compound	symmetry	case	method	remark	binding energy Eb of the least strongly bound lithium atom [eV]	deintercalation potential of the least strongly bound Li atom [V]
LiBO2	I-42d	element: Li	DFT (r2SCAN)	may include the filling of a band	5.29	5.29